Simulation summary

substitutional S on Si sites at the MoSi2(110)/TiN(111) interface (tetragonal MoSi2, N-terminated TiN), interfacial solute density of one atom per 0.71 nm², 4:9 surface cells in coincidence at 0.1°, TiN side strained by 0.9% and 0.6% | RPBE (remark: the same calculation in r2SCAN missed its lab check; an idealized interface, with no sites tried inside the TiN; the fracture surfaces are metastable) | ΔW_sep per solute atom (Rice-Wang), solute on the MoSi2 fracture surface, negative for embrittlement: -2.17 eV
interfacial Cl at coincident Rh(111)/Ti(0001), areal solute density 1/1.00 nm⁻², commensurate 16:13 surface cells, θ = 13.9°, ε(Ti) = 1.6%, 1.6% | RPBE (remark: the same calculation in r2SCAN missed its lab check; an idealized interface, with no sites tried inside the Ti; a lower, rearranged form isn't counted; the conductor would break within itself first) | Rice-Wang strengthening energy per solute atom (positive = strengthening, negative = embrittling), solute remaining on the Rh surface: -3.96 eV
Cl at the Mo Σ3 (112) symmetric tilt GB with [1-10] tilt axis (bcc), 1 solute atom per 0.73 nm² | PBEsol (remark: only its sign in r2SCAN was checked against measurements) | Rice-Wang embrittlement energy per solute atom, signed negative for embrittlers and positive for cohesion enhancers, solute not redistributed after cleavage: -4.36 eV
S at the coincidence interface of Ru(0001) with Al-terminated α-Al2O3(0001), interfacial solute density of one atom per 0.76 nm², 3:1 surface cells in coincidence at 30°, Al2O3 side strained by -1.6% and -1.6% | PBEsol (remark: the same calculation in r2SCAN missed its lab check; an idealized interface, with no sites tried inside the Al2O3; the cell's two interfaces act on each other across the thin layer; a lower structure may exist) | Rice-Wang strengthening energy per solute atom (positive = strengthening, negative = embrittling), solute remaining on the Ru surface: -2.81 eV